Calculated properties

Crystal & System & Method & Remark & Shift in adsorption energy vs. the clean surface (positive if weaker) [eV] \\
\hline
O(ads) on Mo(110) precovered with acac (C5H7O2) at 2.3 ligands/nm² & 1.75 nm² cell, acac: acetylacetonate & rev-vdW-DF2 & this method missed its lab check on clean surfaces; the layer has a lower arrangement that the search missed; the clean surface's cell may differ in width & 0.02 \\